Relaxed structures from a DFT study of an In vacancy near the interface of Al2O3 on cation-terminated In0.5Ga0.5As(001)

They can include metastable forms and reference structures, such as a clean host or a free molecule. Learned potentials proposed many of the starting structures, and made any amorphous part.

A periodic cell (Al58As48Ga28H2In27O98, net moment 1 μB), relaxed in r2SCAN:
261
Lattice="11.849 0 0 0 11.7451 0 0.4268 0.5867 31.418" pbc="T T T"
In 0.383 0.067 0.062
O 7.891 10.592 0.141
Ga 9.161 3.215 0.166
In 11.29 6.585 0.317
In 6.166 0.055 0.505
H 3.05 1.074 0.721
Ga 2.321 3.74 0.805
Ga 2.905 9.14 0.871
Ga 8.992 9.298 0.873
As 4.428 4.849 1.518
As 1.955 1.494 1.692
As 7.687 1.823 1.661
As 10.408 4.627 1.79
As 1.547 7.421 1.805
As 7.594 7.433 1.782
As 10.561 10.787 1.94
As 4.469 10.557 2.032
In 5.95 3.259 3.063
Ga 9.118 0.481 3.315
Ga 8.968 6.004 3.256
Ga 3 6.052 3.327
In 6.053 8.93 3.32
In 0.126 9.079 3.311
Ga 3.136 0.262 3.517
As 1.563 4.354 4.384
As 10.554 2.07 4.485
As 7.71 10.541 4.605
As 7.551 4.606 4.695
As 10.34 7.546 4.685
As 4.366 7.574 4.745
As 4.526 1.813 4.751
As 1.683 10.538 4.827
In 0.194 5.966 5.974
In 6.105 0.222 6.14
In 11.838 0.416 6.072
Ga 9.044 3.13 6.085
Ga 3.003 3.269 6.094
Ga 9.01 9.07 6.135
In 6.012 6.11 6.181
Ga 3.05 9.058 6.246
As 1.699 1.745 7.582
As 7.661 1.718 7.617
As 4.396 4.651 7.622
As 10.354 4.671 7.56
As 1.657 7.523 7.578
As 7.621 7.62 7.604
As 4.451 10.554 7.626
As 10.362 10.568 7.578
Ga 9.017 6.141 9.04
In 11.934 9.05 9.03
Ga 9.004 0.244 9.088
Ga 3.056 0.28 9.067
In 6.033 3.184 9.066
In 11.939 3.204 9.059
Ga 3.052 6.122 9.076
In 6.025 9.068 9.107
As 4.419 1.742 10.545
As 1.668 4.693 10.545
As 7.637 4.691 10.517
As 10.356 7.593 10.546
As 1.671 10.537 10.505
As 10.364 1.722 10.557
As 4.423 7.57 10.551
As 7.631 10.534 10.562
In 11.953 0.244 12.043
In 6.061 0.303 12.014
Ga 3.042 3.23 11.98
Ga 9.002 3.23 11.99
In 6.062 6.136 12.047
Ga 3.015 9.043 11.952
Ga 8.979 9.036 12.015
In 11.948 6.147 12.067
As 4.402 10.51 13.343
As 1.666 1.815 13.464
As 7.64 1.818 13.477
As 10.366 4.646 13.533
As 4.424 4.659 13.471
As 1.676 7.65 13.537
As 10.327 10.488 13.482
As 7.662 7.585 13.559
Ga 3.084 0.276 14.739
Ga 9.003 0.296 14.876
Ga 3.066 6.128 14.922
In 5.999 9.141 14.88
In 5.98 3.2 14.999
In 11.943 3.218 15.089
Ga 9.027 6.07 15.057
In 11.818 8.999 15.057
As 1.618 10.711 16.202
As 4.507 1.478 16.326
As 7.469 10.773 16.293
As 4.509 7.572 16.372
As 10.377 1.586 16.487
As 7.653 4.548 16.523
As 1.78 4.715 16.476
As 10.39 7.445 16.674
Ga 2.913 9.066 17.402
Ga 8.77 9.126 17.489
Ga 3.085 2.921 17.624
In 6.429 6.455 17.79
In 0.439 0.496 18.015
Ga 8.888 2.826 17.997
O 1.542 8.014 18.147
In 6.097 0.405 18.275
In 0.511 6.198 18.297
O 7.394 8.175 18.385
O 1.636 2.136 18.582
O 7.862 1.507 18.926
O 4.352 3.345 18.941
H 9.659 3.709 19.013
O 2.834 10.036 19.083
O 8.768 10.182 19.113
O 3.393 6.038 19.508
O 4.355 0.717 19.601
Al 1.377 8.998 19.584
O 5.75 10.265 19.667
O 0.756 4.64 19.761
Al 4.602 4.853 19.783
O 6.093 5.845 19.789
Al 7.244 9.312 19.753
O 11.527 9.354 19.829
O 11.682 11.782 19.949
Al 1.18 2.97 20.068
Al 10.215 10.658 20.12
Al 4.064 10.801 20.14
O 11.823 6.977 20.467
Al 4.403 2.261 20.576
Al 8.039 1.492 20.747
O 11.496 2.518 20.818
O 6.302 2.224 20.902
O 2.297 8.335 20.945
Al 3.132 6.828 20.995
O 9.602 0.508 21.113
O 2.628 2.944 21.089
Al 0.495 5.53 21.246
O 7.228 8.227 21.191
Al 11.039 8.357 21.331
O 4.781 4.044 21.374
Al 6.232 6.73 21.357
O 9.623 9.555 21.404
O 8.597 3.115 21.501
Al 11.456 0.86 21.625
O 3.225 10.634 21.796
Al 10.327 3.303 21.94
Al 6.741 3.707 21.911
O 7.374 11.947 21.927
O 2.16 5.676 21.993
O 4.585 6.944 21.987
O 4.335 1.216 22.177
O 10.994 4.925 22.228
O 1.28 0.938 22.387
Al 3.105 4.093 22.437
O 6.96 5.457 22.36
O 9.931 7.408 22.471
Al 8.529 8.57 22.491
O 0.371 9.068 22.516
Al 2.19 9.262 22.465
Al 6.014 1.107 22.619
Al 9.01 11.515 22.808
Al 2.904 12.118 22.82
O 10.893 11.459 23.026
O 11.041 2.339 23.251
O 6.551 2.716 23.365
Al 10.315 6.042 23.487
O 1.641 3.762 23.612
O 2.911 8.111 23.633
O 4.193 4.758 23.706
O 8.58 9.982 23.663
Al 1.071 2.076 23.789
Al 3.841 6.571 23.806
O 7.635 7.706 23.829
Al 11.837 10.239 23.81
O 8.866 1.187 23.958
Al 7.3 6.006 24.048
O 1.823 10.348 24.063
O 8.981 5.194 24.24
O 6.195 0.482 24.392
O 2.829 1.298 24.362
O 11.788 6.369 24.442
Al 7.36 1.797 24.612
Al 1.223 5.121 24.737
O 5.315 6.824 24.735
Al 10.346 1.7 24.901
Al 2.427 8.993 25.095
Al 8.197 8.958 25.09
O 12.122 1.468 25.233
O 11.048 9.565 25.227
Al 5.07 4.655 25.254
O 6.831 4.797 25.254
O 2.669 5.958 25.262
O 6.374 9.566 25.391
O 9.501 7.579 25.557
Al 8.572 4.157 25.712
Al 11.43 7.778 25.704
O 10.275 3.378 25.788
Al 3.715 1.474 25.888
Al 5.419 8.178 25.892
Al 6.097 11.244 25.872
O 4.661 3.029 25.994
O 7.863 2.535 26.081
O 1.269 8.325 26.212
O 3.752 8.776 26.216
O 9.78 0.513 26.277
O 1.079 4.316 26.321
O 4.594 11.828 26.563
O 8.61 9.722 26.684
Al 10.312 10.516 26.685
Al 0.76 1.064 26.843
O 4.567 5.364 26.917
Al 2.651 5.124 27.042
O 12.13 11.183 27.042
O 2.415 1.516 27.131
Al 11.457 3.692 27.101
O 11.168 6.569 27.055
Al 9.403 6.665 27.059
O 6.596 7.487 27.074
O 6.963 12.076 27.225
O 8.758 5.051 27.259
Al 8.488 1.277 27.368
Al 2.623 8.113 27.6
Al 4.89 3.67 27.761
O 11.586 2.094 27.875
O 1.939 6.473 27.997
Al 7.64 8.857 28.022
Al 5.634 6.344 28.124
O 3.141 3.835 28.248
O 10.834 9.471 28.197
O 4.19 7.568 28.402
O 6.058 9.729 28.425
Al 5.428 12.116 28.386
O 4.929 2.115 28.544
O 8.89 2.675 28.537
O 6.314 4.617 28.482
Al 12.127 6.233 28.469
O 8.875 7.481 28.461
Al 12.228 10.432 28.604
Al 8.067 4.222 28.725
O 11.799 4.513 28.707
O 1.973 9.539 28.688
Al 3.088 1.961 28.766
O 9.24 12.064 28.831
Al 10.532 1.481 29.216
O 3.711 11.911 29.153
Al 5.204 8.582 29.426
Al 9.999 8.502 29.45
O 8.436 9.517 29.507
O 6.21 7.135 29.734
O 11.423 7.211 29.685
O 11.76 11.806 29.68
Al 3.026 10.482 29.78
Al 8.083 11.171 29.8
O 6.521 12.026 29.864
O 1.789 2.188 29.983
Al 0.663 3.552 30.054
O 8.379 4.767 30.426
O 10.928 2.694 30.587
O 4.188 9.389 30.586
O 1.405 4.761 31.114
O 10.453 8.862 31.166
O 2.138 10.777 31.266
In 7.071 6.263 31.383

A periodic cell (Al58As48Ga28H2In27O98, charge -1), relaxed in r2SCAN:
261
Lattice="11.849 0 0 0 11.7451 0 0.4268 0.5867 31.418" pbc="T T T"
In 0.367 0.056 0.083
O 7.884 10.591 0.147
Ga 9.156 3.248 0.182
In 11.245 6.574 0.325
In 6.158 0.054 0.52
H 3.034 1.084 0.737
Ga 2.303 3.745 0.815
Ga 2.888 9.129 0.879
Ga 8.969 9.286 0.892
As 4.416 4.834 1.531
As 1.932 1.502 1.702
As 7.686 1.823 1.659
As 10.467 4.583 1.794
As 1.531 7.405 1.799
As 7.566 7.432 1.793
As 4.448 10.556 2.031
As 10.548 10.771 1.951
In 5.946 3.24 3.076
Ga 8.977 5.963 3.196
Ga 9.115 0.477 3.324
Ga 2.983 6.042 3.339
In 6.031 8.926 3.321
In 0.122 9.062 3.32
Ga 3.121 0.257 3.523
As 1.556 4.342 4.405
As 10.553 2.061 4.499
As 7.702 10.529 4.607
As 7.552 4.602 4.686
As 10.328 7.517 4.668
As 4.52 1.798 4.764
As 4.352 7.563 4.752
As 1.671 10.53 4.836
In 0.176 5.961 5.972
In 6.102 0.207 6.136
In 11.822 0.406 6.073
Ga 9.031 3.128 6.078
Ga 3 3.271 6.089
Ga 9.007 9.046 6.114
In 6.009 6.097 6.168
Ga 3.04 9.047 6.241
As 1.697 1.734 7.585
As 7.656 1.709 7.618
As 4.401 4.64 7.628
As 10.347 4.656 7.566
As 1.648 7.511 7.582
As 7.618 7.606 7.602
As 4.446 10.538 7.629
As 10.352 10.543 7.576
Ga 3.047 0.27 9.05
In 11.934 3.188 9.049
Ga 9.01 6.129 9.028
In 11.923 9.036 9.023
Ga 8.995 0.229 9.071
In 6.027 3.174 9.06
Ga 3.048 6.113 9.063
In 6.02 9.053 9.094
As 4.416 1.724 10.543
As 1.666 4.679 10.542
As 7.635 4.676 10.519
As 10.35 7.575 10.548
As 1.667 10.521 10.502
As 10.358 1.703 10.553
As 4.421 7.554 10.552
As 7.626 10.519 10.561
Ga 3.01 9.03 11.938
In 11.947 0.227 12.03
In 6.053 0.289 12.002
Ga 3.037 3.214 11.965
Ga 8.999 3.213 11.977
In 6.056 6.12 12.037
Ga 8.971 9.022 12.003
In 11.945 6.13 12.055
As 4.398 10.493 13.341
As 1.662 1.799 13.459
As 7.636 1.801 13.472
As 4.418 4.642 13.469
As 10.363 4.63 13.53
As 1.672 7.635 13.533
As 10.32 10.472 13.479
As 7.657 7.569 13.558
Ga 3.078 12.005 14.729
Ga 8.996 0.281 14.866
Ga 3.06 6.112 14.91
In 5.992 9.123 14.871
In 5.975 3.183 14.987
Ga 9.021 6.053 15.045
In 11.813 8.983 15.045
In 11.938 3.2 15.077
As 1.61 10.697 16.198
As 4.497 1.466 16.323
As 7.462 10.757 16.288
As 4.5 7.556 16.37
As 10.367 1.574 16.484
As 7.645 4.534 16.519
As 1.773 4.701 16.47
As 10.381 7.431 16.669
Ga 2.904 9.052 17.396
Ga 8.762 9.111 17.483
Ga 3.075 2.911 17.618
In 6.42 6.44 17.783
In 0.428 0.486 18.005
Ga 8.878 2.817 17.989
O 1.536 7.998 18.148
In 6.087 0.394 18.26
In 0.495 6.185 18.281
O 7.388 8.159 18.385
O 1.628 2.124 18.583
O 7.849 1.499 18.924
O 4.34 3.335 18.942
H 9.65 3.691 19.015
O 2.825 10.024 19.082
O 8.758 10.169 19.111
O 3.383 6.028 19.509
O 4.348 0.706 19.603
Al 1.368 8.986 19.579
Al 7.234 9.3 19.746
O 5.738 10.249 19.667
O 0.742 4.632 19.758
Al 4.592 4.844 19.781
O 6.085 5.834 19.788
O 11.52 9.347 19.828
O 11.67 11.774 19.945
Al 1.169 2.963 20.064
Al 10.205 10.648 20.114
Al 4.055 10.79 20.136
O 11.811 6.971 20.469
Al 4.392 2.253 20.573
Al 8.026 1.487 20.742
O 11.486 2.511 20.821
O 6.291 2.22 20.902
O 2.286 8.326 20.945
Al 3.119 6.819 20.994
O 9.59 0.502 21.109
O 2.616 2.937 21.088
Al 0.481 5.523 21.242
O 7.218 8.218 21.189
Al 11.029 8.35 21.33
O 4.768 4.037 21.375
Al 6.22 6.722 21.353
O 9.614 9.548 21.402
O 8.586 3.108 21.501
Al 11.447 0.849 21.617
O 3.215 10.627 21.794
Al 10.316 3.295 21.94
Al 6.73 3.702 21.912
O 7.363 11.943 21.926
O 2.146 5.667 21.99
O 4.573 6.936 21.984
O 4.324 1.211 22.178
O 10.98 4.919 22.227
O 1.268 0.932 22.385
Al 3.094 4.086 22.434
O 6.946 5.452 22.362
O 9.92 7.402 22.469
Al 8.519 8.565 22.488
O 0.361 9.062 22.517
Al 2.179 9.256 22.462
Al 6.004 1.102 22.618
Al 9 11.511 22.804
Al 2.892 12.112 22.819
O 10.884 11.452 23.019
O 11.03 2.338 23.255
O 6.54 2.711 23.365
Al 10.3 6.036 23.487
O 1.63 3.755 23.611
O 2.901 8.106 23.63
O 4.182 4.752 23.707
O 8.57 9.978 23.659
Al 1.057 2.07 23.788
Al 3.83 6.565 23.808
O 7.627 7.703 23.827
Al 11.826 10.234 23.809
O 8.858 1.181 23.954
Al 7.276 6.007 24.052
O 1.812 10.343 24.061
O 8.964 5.192 24.241
O 6.188 0.475 24.389
O 2.817 1.291 24.36
O 11.774 6.363 24.441
Al 7.352 1.79 24.609
Al 1.21 5.115 24.735
O 5.31 6.828 24.725
Al 10.333 1.699 24.906
Al 2.415 8.987 25.092
Al 8.187 8.955 25.087
O 12.109 1.459 25.232
O 11.035 9.562 25.226
Al 5.057 4.634 25.253
O 6.815 4.791 25.253
O 2.655 5.956 25.255
O 6.363 9.563 25.385
O 9.491 7.577 25.556
Al 8.558 4.155 25.714
Al 11.417 7.773 25.705
O 10.264 3.379 25.788
Al 3.703 1.462 25.888
Al 5.407 8.176 25.89
Al 6.089 11.24 25.873
O 4.651 3.015 25.991
O 7.855 2.532 26.074
O 1.256 8.321 26.208
O 3.739 8.769 26.212
O 9.766 0.511 26.278
O 1.068 4.31 26.316
O 4.582 11.816 26.557
O 8.596 9.722 26.678
Al 10.299 10.515 26.687
Al 0.747 1.059 26.844
O 4.552 5.356 26.907
Al 2.637 5.118 27.042
O 12.118 11.177 27.042
O 2.402 1.507 27.128
Al 11.445 3.689 27.104
O 11.155 6.564 27.056
Al 9.39 6.664 27.06
O 6.583 7.482 27.068
O 6.953 12.074 27.223
O 8.739 5.053 27.258
Al 8.477 1.28 27.375
Al 2.609 8.109 27.6
Al 4.877 3.662 27.76
O 11.57 2.088 27.871
O 1.924 6.469 27.991
Al 7.623 8.86 28.019
Al 5.621 6.339 28.122
O 3.13 3.827 28.24
O 10.818 9.472 28.195
O 4.176 7.56 28.395
O 6.032 9.725 28.41
Al 5.421 12.102 28.392
O 4.916 2.105 28.539
O 8.862 2.679 28.53
O 6.295 4.613 28.476
Al 12.112 6.231 28.476
O 8.859 7.487 28.456
Al 12.216 10.427 28.607
Al 8.049 4.225 28.733
O 11.79 4.508 28.704
O 1.961 9.533 28.685
Al 3.076 1.949 28.766
O 9.234 12.07 28.836
O 3.701 11.899 29.148
Al 10.536 1.472 29.228
Al 5.188 8.577 29.422
Al 9.981 8.504 29.452
O 8.416 9.524 29.497
O 6.198 7.133 29.726
O 11.407 7.217 29.68
O 11.754 11.799 29.683
Al 3.013 10.475 29.785
Al 8.08 11.177 29.813
O 6.512 12.018 29.867
O 1.776 2.175 29.972
Al 0.656 3.544 30.055
O 8.358 4.775 30.425
O 10.921 2.692 30.582
O 4.174 9.379 30.583
O 1.421 4.761 31.082
O 10.424 8.861 31.165
O 2.124 10.77 31.265
In 7.045 6.268 31.397

A periodic cell (Al58As48Ga28H2In27O98, charge -2, net moment 1 μB), relaxed in r2SCAN:
261
Lattice="11.849 0 0 0 11.7451 0 0.4268 0.5867 31.418" pbc="T T T"
In 6.454 5.734 0.033
In 0.41 0.162 0.108
Ga 9.272 3.671 0.083
O 7.943 10.718 0.146
Ga 2.702 3.307 0.357
In 6.202 0.21 0.465
In 10.79 6.317 0.535
Ga 2.883 9.147 0.923
Ga 8.933 9.336 0.882
As 7.779 1.972 1.593
As 4.414 4.772 1.568
As 1.453 7.37 1.708
As 7.464 7.575 1.772
As 10.594 10.769 1.911
As 1.65 1.736 2.017
As 4.435 10.711 1.96
Ga 9.236 6.341 2.982
Ga 9.093 0.495 3.131
As 0.123 3.304 3.12
In 6.066 3.316 3.07
Ga 3.055 6.157 3.114
In 0.225 9.109 3.268
In 5.984 9.087 3.316
Ga 3.113 0.389 3.46
As 7.813 4.772 4.477
As 1.713 4.548 4.611
As 7.741 10.623 4.605
As 4.588 1.859 4.73
As 10.559 1.903 4.653
As 4.381 7.573 4.721
As 10.408 7.703 4.71
As 1.808 10.537 4.788
In 6.166 6.145 6.028
In 6.145 0.29 6.133
Ga 9.075 3.345 6.057
In 0.145 6.136 6.074
Ga 9.034 9.159 6.139
In 0.19 0.306 6.152
Ga 3.14 3.209 6.174
Ga 3.131 9.075 6.23
As 1.766 1.771 7.649
As 7.742 1.814 7.556
As 4.516 4.731 7.56
As 10.41 4.724 7.62
As 1.727 7.595 7.611
As 7.661 7.664 7.586
As 4.514 10.584 7.626
As 10.397 10.616 7.609
In 6.095 3.24 9.034
Ga 3.133 6.158 9.048
Ga 3.131 0.289 9.088
Ga 9.047 0.337 9.069
In 0.141 3.237 9.098
Ga 9.033 6.202 9.052
In 6.072 9.1 9.103
In 11.967 9.091 9.058
As 4.495 1.778 10.532
As 1.747 4.735 10.535
As 7.674 4.73 10.528
As 1.718 10.569 10.523
As 7.683 10.591 10.535
As 10.402 1.762 10.579
As 4.472 7.6 10.554
As 10.392 7.623 10.562
In 6.106 0.328 12.008
Ga 3.099 3.252 11.968
Ga 9.035 3.268 12.002
Ga 3.05 9.06 11.955
Ga 9.004 9.082 12.003
In 11.987 0.269 12.056
In 6.094 6.167 12.057
In 11.996 6.165 12.058
As 4.442 10.53 13.337
As 1.708 1.846 13.454
As 7.672 1.844 13.486
As 4.462 4.677 13.481
As 10.406 4.675 13.536
As 1.707 7.669 13.546
As 10.357 10.51 13.492
As 7.694 7.624 13.554
Ga 3.109 0.29 14.728
Ga 9.024 0.313 14.883
Ga 3.088 6.137 14.929
In 6.019 9.156 14.885
In 6 3.208 15.013
In 11.974 3.232 15.085
Ga 9.046 6.096 15.054
In 11.835 9.007 15.067
As 1.642 10.722 16.199
As 4.513 1.49 16.333
As 7.484 10.79 16.301
As 4.522 7.586 16.382
As 10.398 1.607 16.488
As 7.677 4.559 16.53
As 1.795 4.73 16.489
As 10.396 7.46 16.689
Ga 2.913 9.069 17.414
Ga 8.768 9.136 17.496
Ga 3.078 2.924 17.625
In 6.433 6.453 17.797
In 0.441 0.49 18.013
Ga 8.903 2.84 17.999
O 1.544 8.013 18.161
In 6.101 0.418 18.282
In 0.49 6.195 18.307
O 7.394 8.177 18.395
O 1.635 2.133 18.592
O 7.888 1.511 18.926
O 4.344 3.343 18.949
H 9.684 3.716 19.017
O 2.818 10.042 19.099
O 8.755 10.183 19.128
O 3.38 6.031 19.521
O 4.34 0.711 19.606
Al 1.369 8.999 19.593
O 5.731 10.246 19.693
O 0.746 4.625 19.778
Al 4.593 4.85 19.791
O 6.084 5.841 19.798
Al 7.232 9.307 19.766
O 11.515 9.335 19.842
O 11.687 11.761 19.951
Al 1.172 2.958 20.08
Al 10.21 10.641 20.126
Al 4.054 10.798 20.154
O 11.804 6.959 20.485
Al 4.399 2.258 20.574
Al 8.047 1.482 20.741
O 11.491 2.5 20.841
O 6.302 2.212 20.884
Al 3.114 6.824 21.006
O 2.281 8.333 20.959
O 9.607 0.489 21.111
O 2.621 2.933 21.101
O 7.216 8.212 21.2
Al 0.478 5.514 21.26
Al 11.024 8.337 21.345
O 4.777 4.031 21.379
Al 6.214 6.719 21.371
O 9.607 9.535 21.411
O 8.597 3.1 21.503
Al 11.454 0.831 21.623
O 3.206 10.629 21.816
Al 6.732 3.692 21.904
O 7.375 11.925 21.902
Al 10.321 3.284 21.964
O 2.144 5.667 22.002
O 4.567 6.937 21.993
O 4.338 1.206 22.168
O 10.98 4.912 22.248
O 1.27 0.93 22.387
Al 3.084 4.083 22.45
O 6.95 5.439 22.362
O 9.915 7.386 22.486
Al 8.514 8.545 22.499
O 0.351 9.041 22.53
Al 2.166 9.257 22.486
Al 6.018 1.084 22.6
Al 9.01 11.48 22.8
Al 2.901 12.13 22.813
O 10.892 11.425 23.013
O 11.028 2.337 23.285
O 6.551 2.691 23.345
Al 10.288 6.021 23.513
O 1.613 3.748 23.616
O 2.882 8.1 23.645
O 4.164 4.751 23.711
O 8.564 9.954 23.667
Al 1.048 2.059 23.797
Al 3.792 6.554 23.824
O 7.623 7.67 23.834
Al 11.805 10.201 23.832
O 8.877 1.149 23.937
Al 7.288 5.971 24.056
O 1.78 10.314 24.096
O 8.96 5.152 24.256
O 2.82 1.294 24.353
O 6.215 12.194 24.354
O 11.742 6.34 24.49
Al 7.372 1.768 24.577
O 5.273 6.812 24.737
Al 1.182 5.093 24.758
Al 10.321 1.68 24.938
Al 8.175 8.924 25.099
Al 2.382 8.957 25.121
O 12.106 1.413 25.228
O 11 9.524 25.237
Al 5.031 4.666 25.27
O 6.793 4.791 25.268
O 2.613 5.954 25.256
O 6.351 9.537 25.365
O 9.463 7.541 25.596
Al 8.542 4.143 25.76
Al 11.383 7.74 25.769
Al 6.117 11.224 25.843
Al 3.727 1.453 25.881
O 10.258 3.355 25.852
Al 5.377 8.169 25.886
O 7.861 2.511 26.026
O 4.63 3.031 25.973
O 3.708 8.732 26.234
O 9.752 0.496 26.289
O 1.053 4.273 26.331
O 1.225 8.299 26.25
O 4.602 11.787 26.497
O 8.568 9.708 26.681
Al 10.265 10.494 26.694
Al 0.78 0.98 26.817
O 4.481 5.367 26.912
O 12.104 11.11 27.035
O 2.422 1.443 27.114
Al 11.464 3.617 27.149
Al 2.595 5.087 27.074
O 11.119 6.546 27.14
Al 9.351 6.655 27.119
O 6.514 7.505 27.101
O 6.984 12.035 27.205
O 8.659 5.068 27.288
Al 8.46 1.324 27.411
Al 2.578 8.06 27.631
Al 4.836 3.646 27.759
O 11.605 1.992 27.861
O 1.864 6.429 28.034
Al 7.574 8.888 28.039
O 3.096 3.771 28.237
Al 5.54 6.366 28.154
O 10.804 9.381 28.189
O 4.934 2.045 28.445
O 4.121 7.554 28.446
O 5.966 9.779 28.403
Al 5.456 12.023 28.368
O 8.529 2.709 28.54
O 6.161 4.664 28.516
O 8.783 7.508 28.482
Al 12.058 6.17 28.582
Al 0.392 10.287 28.564
O 11.791 4.42 28.748
O 1.979 9.474 28.724
Al 3.13 1.865 28.757
Al 7.893 4.28 28.771
O 9.32 12.117 28.843
O 3.74 11.833 29.114
Al 10.803 1.212 29.272
Al 5.138 8.62 29.428
Al 9.929 8.475 29.486
O 8.397 9.59 29.481
O 6.164 7.207 29.74
O 11.892 11.588 29.703
O 11.274 7.084 29.809
Al 2.983 10.487 29.83
Al 8.135 11.251 29.817
O 6.55 12.044 29.849
O 1.849 2.04 29.966
Al 0.722 3.429 30.068
O 8.181 4.923 30.429
O 11.171 2.373 30.58
O 4.149 9.39 30.623
H 4.167 3.091 30.917
O 1.542 4.557 31.118
O 10.312 8.815 31.198
O 2.178 10.865 31.341
